DFT results

- Mg6Ir2Rh, slab model of the (0001) surface, about 8 Å thick (on the ordered crystal's own axes), with Ag for the outermost Mg: PBEsol average distance from each atom to its closest neighbor 2.626 angstrom, vertical distance between the top and bottom atoms 6.783 angstrom, distance from a substituent to the closest unsubstituted atom of the slab 2.619 angstrom
- RbKSe5 [Cm, No. 8], (010) face, 21.0 Å film: HSE06 average distance from each atom to its closest neighbor 2.649 angstrom, slab thickness d between the centres of the outermost atoms 21.03 angstrom, smallest interatomic separation 2.326 angstrom
- TiIr, (010) film, about 8 Å thick ({110} on the underlying tetragonal axes), with Co for the outermost Ir: PBEsol average distance from each atom to its closest neighbor 2.527 angstrom, vertical distance between the top and bottom atoms 6.159 angstrom, distance from a substituent to the closest unsubstituted atom of the slab 2.395 angstrom
- ZnMoF6 [R-3, No. 148], (11-20) face, 5.2 Å film: r2SCAN average distance from each atom to its closest neighbor 1.909 angstrom, slab thickness d between the centres of the outermost atoms 5.255 angstrom, smallest interatomic separation 1.836 angstrom
- GeSb2Te4 [R-3m, No. 166], (10-11) face, 11.0 Å film: PBEsol average distance from each atom to its closest neighbor 2.830 angstrom, slab thickness d between the centres of the outermost atoms 10.75 angstrom, smallest interatomic separation 2.709 angstrom
- ScZrRuIn [P4mm, No. 99], (110) face, 11.4 Å film: r2SCAN average distance from each atom to its closest neighbor 2.808 angstrom, slab thickness d between the centres of the outermost atoms 9.480 angstrom, smallest interatomic separation 2.624 angstrom
- Ni3CuSn3 [Cm, No. 8], (010) face, 6.1 Å film: r2SCAN average distance from each atom to its closest neighbor 2.463 angstrom, slab thickness d between the centres of the outermost atoms 4.372 angstrom, smallest interatomic separation 2.364 angstrom
- NbIr [P4/mmm], (101) surface, 11.4 Å film: r2SCAN average distance from each atom to its closest neighbor 2.674 angstrom, slab thickness d between the centres of the outermost atoms 9.384 angstrom, smallest interatomic separation 2.659 angstrom
- CuGe2As3 [Imm2, No. 44], (100) face, 5.9 Å film: r2SCAN average distance from each atom to its closest neighbor 2.387 angstrom, slab thickness d between the centres of the outermost atoms 4.678 angstrom, smallest interatomic separation 2.329 angstrom
- TaRuCoZn [F-43m, No. 216], (110) face, 8.5 Å film: r2SCAN average distance from each atom to its closest neighbor 2.498 angstrom, slab thickness d between the centres of the outermost atoms 6.853 angstrom, smallest interatomic separation 2.460 angstrom
- Sr2SeBr2 [R-3m, No. 166], two-dimensional structure, 1 layer: HSE06+D3 average distance from each atom to its closest neighbor 3.062 angstrom, vertical distance between the top and bottom atoms 6.788 angstrom, lattice parameter a 4.481 angstrom
- Cd2HgSSe2 [I-4m2], (100) surface, 6.4 Å film: HSE06 average distance from each atom to its closest neighbor 2.562 angstrom, slab thickness d between the centres of the outermost atoms 4.708 angstrom, smallest interatomic separation 2.485 angstrom
- La3ZnIn2 [P-3m1, No. 164], (10-10) face, 4.7 Å film: r2SCAN average distance from each atom to its closest neighbor 3.152 angstrom, slab thickness d between the centres of the outermost atoms 3.299 angstrom, smallest interatomic separation 3.059 angstrom
- Pt2S3Se [P2/m, No. 10], two-dimensional structure, 2 layers: HSE06+D3 average distance from each atom to its closest neighbor 2.387 angstrom, vertical distance between the top and bottom atoms 8.175 angstrom, average layer-to-layer distance 5.340 angstrom
- Mn8Co [I4/mmm, No. 139], (101) face, 6.2 Å film: PBEsol (remark: doubtful) average distance from each atom to its closest neighbor 2.336 angstrom, slab thickness d between the centres of the outermost atoms 5.062 angstrom, smallest interatomic separation 2.292 angstrom
- ZrNi2Ga, slab model of the (110) surface, about 8 Å thick, with Al for the outermost Ga: PBEsol average distance from each atom to its closest neighbor 2.505 angstrom, vertical distance between the top and bottom atoms 6.802 angstrom, distance from a substituent to the closest unsubstituted atom of the slab 2.496 angstrom
- La2OSe2 [Cmc21, No. 36], (110) face, 4.0 Å film: PBEsol average distance from each atom to its closest neighbor 2.476 angstrom, slab thickness d between the centres of the outermost atoms 3.958 angstrom, smallest interatomic separation 2.166 angstrom
- AgIBr2 [C2/m, No. 12], (100) face, 14.7 Å film: r2SCAN average distance from each atom to its closest neighbor 2.749 angstrom, slab thickness d between the centres of the outermost atoms 13.70 angstrom, smallest interatomic separation 2.711 angstrom
- NaGaO2 [I-42d, No. 122], (110) face, 7.3 Å film: HSE06 average distance from each atom to its closest neighbor 1.904 angstrom, slab thickness d between the centres of the outermost atoms 5.981 angstrom, smallest interatomic separation 1.725 angstrom
- Au3InSb2 [I4/mmm, No. 139], (110) face, 11.2 Å film: r2SCAN average distance from each atom to its closest neighbor 2.761 angstrom, slab thickness d between the centres of the outermost atoms 8.944 angstrom, smallest interatomic separation 2.706 angstrom
- HfMoN [P4/nmm, No. 129], (101) face, 8.8 Å film: r2SCAN average distance from each atom to its closest neighbor 2.168 angstrom, slab thickness d between the centres of the outermost atoms 7.887 angstrom, smallest interatomic separation 2.059 angstrom
- SnHgS2 [P-1, No. 2], (100) face, 3.7 Å film: r2SCAN average distance from each atom to its closest neighbor 2.436 angstrom, slab thickness d between the centres of the outermost atoms 2.956 angstrom, smallest interatomic separation 2.402 angstrom
- Nb2VAu [P4/mmm, No. 123], (110) face, 4.6 Å film: r2SCAN average distance from each atom to its closest neighbor 2.537 angstrom, slab thickness d between the centres of the outermost atoms 2.358 angstrom, smallest interatomic separation 2.438 angstrom
- Mg5Rh6Bi, slab model of the (010) surface, about 13 Å thick ({110} on the underlying cubic axes), with Zn for the outermost Mg: PBEsol average distance from each atom to its closest neighbor 2.627 angstrom, vertical distance between the top and bottom atoms 11.10 angstrom, distance from a substituent to the closest unsubstituted atom of the slab 2.580 angstrom
- LaScPt2Ge2 [P-3m1, No. 164], (10-10) face, 11.3 Å film: PBEsol average distance from each atom to its closest neighbor 2.651 angstrom, slab thickness d between the centres of the outermost atoms 10.15 angstrom, smallest interatomic separation 2.436 angstrom
- RuRh4Al5 [P4/mmm, No. 123], (101) face, 11.7 Å film: r2SCAN average distance from each atom to its closest neighbor 2.488 angstrom, slab thickness d between the centres of the outermost atoms 10.86 angstrom, smallest interatomic separation 2.414 angstrom
- Co2Zn2Ga [P4/mbm, No. 127], (100) face, 5.9 Å film: PBEsol average distance from each atom to its closest neighbor 2.322 angstrom, slab thickness d between the centres of the outermost atoms 4.411 angstrom, smallest interatomic separation 2.216 angstrom
- InGaNSb [Pmn21], (100) surface, 7.6 Å film: r2SCAN average distance from each atom to its closest neighbor 2.127 angstrom, slab thickness d between the centres of the outermost atoms 7.186 angstrom, smallest interatomic separation 1.843 angstrom
- AuTlBr4 [C2/m, No. 12], two-dimensional structure, 4 layers: r2SCAN+rVV10 average distance from each atom to its closest neighbor 2.606 angstrom, vertical distance between the top and bottom atoms 22.79 angstrom, average layer-to-layer distance 6.436 angstrom
- TiTa2Ge6 [C222], (001) surface, 13.5 Å film: r2SCAN average distance from each atom to its closest neighbor 2.600 angstrom, slab thickness d between the centres of the outermost atoms 11.63 angstrom, smallest interatomic separation 2.561 angstrom
- BaAu5 [P6/mmm], (10-10) surface, 12.0 Å film: r2SCAN average distance from each atom to its closest neighbor 2.857 angstrom, slab thickness d between the centres of the outermost atoms 10.78 angstrom, smallest interatomic separation 2.680 angstrom
- Nb3AsP2 [Fdd2, No. 43], (010) face, 14.3 Å film: r2SCAN average distance from each atom to its closest neighbor 2.510 angstrom, slab thickness d between the centres of the outermost atoms 13.21 angstrom, smallest interatomic separation 2.382 angstrom